First-principles data

Compound  Symmetry  Case  Method  Volume [Å³/atom]
SiClF₃ (silicon chloride trifluoride)  Cmc2₁  under 4 GPa  MACE-MPA-0+D3(BJ) (machine-learned potential)  15.2